formula  space group  case  method  result
FeAuSi2  Cc  -  r2SCAN  density 9.36 g/cm³; energy above competing phases 79 meV/atom; cohesive energy 4.49 eV/atom; states at Fermi level 0.23 per eV per atom
ScZrO3 (scandium zirconium oxide)  R32  -  r2SCAN  volume 12.3 Å³/atom
Y3BiO6 (yttrium bismuth oxide)  R-3  -  r2SCAN+rVV10  formation energy -3.24 eV/atom
AuP (gold phosphide)  Imma  -  the learned potential PET-MAD, at its own relaxed structure and not DFT's  volume in a learned potential, at its own relaxed structure 24.47 Å³ per atom; formation energy in a learned potential, at its own relaxed structures -0.155 eV per atom; energy above rivals in a learned potential, at its own relaxed structures -23 meV per atom
Bi4Te5 (bismuth telluride)  R3m  -  r2SCAN+rVV10  density 7.73 g/cm³; energy above competing phases 9 meV/atom; cohesive energy 2.76 eV/atom
Sr3LaWN5 (strontium lanthanum tungsten nitride)  P-1  -  r2SCAN  formation energy -1.18 eV/atom
Li3CaCuTe3 (lithium calcium copper telluride)  I-4m2  (116) slab  r2SCAN+rVV10  surface energy 0.57 J/m2
Mn4Ir2AlB2 (manganese iridium aluminum boride)  Cmmm  -  r2SCAN  shear modulus 126 GPa; Young's modulus 305 GPa
LaNb2O6  Pnma  double counting: following, bands: pbesol, kelvin: 600  PBEsol+DMFT at 600 K, paramagnetic  paramagnet's gap by DMFT 0.0 eV; mass enhancement by DMFT 1.30; electronic heat capacity coefficient γ by DMFT, per formula unit 10.2 mJ/(mol K²); paramagnet's largest lasting local moment along one axis by DMFT 0.20 μB; largest instantaneous local moment along one axis by DMFT 1.41 μB
Fe2AuAs (iron gold arsenide)  P4/mmm  -  r2SCAN+rVV10  formation energy 0.20 eV/atom
PdOs2O6 (palladium osmium oxide)  Immm  -  r2SCAN  formation energy -0.94 eV/atom
Y5C3P  C2/m  -  r2SCAN  density 4.91 g/cm³; energy above competing phases 31 meV/atom; cohesive energy 5.93 eV/atom; states at Fermi level 0.20 per eV per atom